Calculated properties

Cs₇Ni₄F₁₅ (P2₁/c, monoclinic); r2SCAN+U; largest on-site spin moment (sphere-integrated) 1.73 Bohr magnetons; E(best non-AM order) − E(best AM order) -5.2 meV per magnetic atom
K₂SmHoTe₄ (P2/m, monoclinic); r2SCAN+rVV10; average Bader charge of K 0.79 e; average Bader charge of Sm 1.78 e; average Bader charge of Ho 1.81 e; average Bader charge of Te -1.29 e
Mo2Cr3B4 (P21/c); r²SCAN; formation enthalpy -0.41 eV atom⁻¹
SrCaPd2Al4 (Amm2); r²SCAN; bulk modulus 57 GPa
Rb2Cu2ScS4 (C2/m); r²SCAN; magnitude of the Cu quadrupole coupling constant 25.3 MHz; highest nuclear quadrupole resonance frequency of copper 14.5 MHz; EFG V_zz (Sc) 2.31 ×10²¹ V/m²; (V_xx − V_yy)/V_zz at the Sc site 0.17; magnitude of the Sc quadrupole coupling constant 12.3 MHz; highest nuclear quadrupole resonance frequency of scandium 2.62 MHz
K₂TlMoCl₈ (P2/m, monoclinic); r2SCAN+U+rVV10; energy separation to the next valence band of the same spin 0.00 eV
Sr₂ZnSbO₆ (I4/m, tetragonal); HSE; largest magnitude of the magnetisation integrated over one O-centred atomic sphere 0.21 Bohr magnetons
CdSnP₁₄ (Pnma, orthorhombic); r²SCAN; splitting of the top two valence bands 0.00 eV
Mg₃Pd₂CuIn₃ (P6̄2m, hexagonal); r²SCAN; Pd 4d partial density of states at the Fermi level per eV per Pd atom 0.16; Cu 3d partial density of states at the Fermi level per eV per Cu atom 0.077; In 5s partial density of states at the Fermi level per eV per In atom 0.091; In 5p partial density of states at the Fermi level per eV per In atom 0.49
La₄AgGeO (Cmcm, orthorhombic); r²SCAN; interband ε_2 at 3 eV 9.0; interband ε_2 at 5 eV 5.8
Mn(HSO4)2 (P21/c); r2SCAN+U; electron effective mass along [010] 0.55 m_e; conduction-band effective mass 2° off the bc-plane normal 0.58 m_e; electron m* at 2° relative to the c axis 0.60 m_e
K2NaSbSe4 (I-42m); r2SCAN+rVV10; EFG V_zz (Se) 46.9 ×10²¹ V/m²; (V_xx − V_yy)/V_zz at the Se site 0.00
VF3·3H2O (R3m); r2SCAN+U+rVV10; calculated energy gap 2.15 eV
GdTa₃O₉ (Pnma, orthorhombic); r²SCAN; bulk modulus 185 GPa
NbV₅Mo₄ (P4/mmm, tetragonal); r²SCAN; cell volume per atom 14.6 Å3/atom
LaPtGeSi (Cmcm, orthorhombic); r²SCAN; elastic modulus c11 181 GPa; elastic modulus c12 77.0 GPa; elastic modulus c13 66.0 GPa; elastic modulus c22 192 GPa; elastic modulus c23 89.5 GPa; elastic modulus c33 195 GPa
Mn₂Co₂Ni₂InAl (P4̄m2, tetragonal); r²SCAN; average QTAIM atomic volume of Mn 11.2 Å³; average QTAIM atomic volume of Co 14.2 Å³; average QTAIM atomic volume of Ni 14.5 Å³; average QTAIM atomic volume of In 15.3 Å³; average QTAIM atomic volume of Al 6.2 Å³
Mn₂Co₆C (Fm3̄m, cubic); r²SCAN; Mn 3d partial density of states at the Fermi level per eV per Mn atom 0.62; Co 3d partial density of states at the Fermi level per eV per Co atom 1.32; C 2p partial density of states at the Fermi level per eV per C atom 0.22
FePdSb₆ (C2/m, monoclinic); r²SCAN; distance between the nearest iron and antimony atoms 2.52 Å; distance between the nearest palladium and antimony atoms 2.65 Å
RbFeIrO₆ (C2, monoclinic); r2SCAN+U; calculated energy gap 0.60 eV
Mg₃Ni₆Si₅ (Pmmn, orthorhombic); r²SCAN; average QTAIM atomic volume of Mg 5.4 Å³; average QTAIM atomic volume of Ni 14.3 Å³; average QTAIM atomic volume of Si 15.9 Å³
La₂Pd₃Zn₄Ga (P4̄m2, tetragonal); r²SCAN; n(Zn 3d) per atom summed over filled states 10; Zn 3d-band center vs. E_F (occupied states) -7.38 eV; n(Ga 4s) per atom summed over filled states 1.4; Ga 4s-band center vs. E_F (occupied states) -6.33 eV; n(Ga 4p) per atom summed over filled states 2.8; Ga 4p-band center vs. E_F (occupied states) -2.61 eV
Ca₃Cr₂O₇ (I4/mmm, tetragonal); r2SCAN+U; m_h* (ab plane) 1.6 m_e
YTa₃O₉ (Pnma, orthorhombic); HSE; calculated energy gap 4.31 eV
CaFe₄O₆ (Cmcm, orthorhombic); r2SCAN+U; elastic modulus c11 296 GPa; elastic modulus c12 119 GPa; elastic modulus c13 117 GPa; elastic modulus c22 244 GPa; elastic modulus c23 117 GPa; elastic modulus c33 276 GPa
K3USe4 (P2/c); HSE; calculated energy gap 2.19 eV
C16H14Cl2Cu2N2O2 (P21/c); r2SCAN+rVV10; average Bader charge of N -1.33 e; average Bader charge of H 0.10 e; average Bader charge of Cu 0.80 e; average Bader charge of C 0.21 e; average Bader charge of O -1.18 e; average Bader charge of Cl -0.67 e
AcNbVO₆ (C2, monoclinic); r2SCAN+U; n(Ac 6d) per atom summed over filled states 0.9; Ac 6d-band center vs. VBM (occupied states) -4.15 eV; n(Ac 5f) per atom summed over filled states 0.4; Ac 5f-band center vs. VBM (occupied states) -3.41 eV; n(Nb 4d) per atom summed over filled states 2.5; Nb 4d-band center vs. VBM (occupied states) -4.99 eV
ZrNiBi (Pmma, orthorhombic); r2SCAN+rVV10; cell volume per atom 22.1 Å3/atom
La₂Cu₅Zn (Cmcm, orthorhombic); r²SCAN; cell volume per atom 18.6 Å3/atom
KPbSbBr₆ (P3̄1c, trigonal); r2SCAN shifted to the HSE06 gap + spin-orbit coupling; real part of the refractive index at 589 nm with the electric field perpendicular to c 2.27; refractive index along the c axis at 589 nm 2.22
VSbO2Cl (P21/m); r2SCAN+U; n(O 2p) per atom summed over filled states 5.0; O 2p-band center vs. VBM (occupied states) -5.25 eV; n(Cl 3p) per atom summed over filled states 5.5; Cl 3p-band center vs. VBM (occupied states) -4.12 eV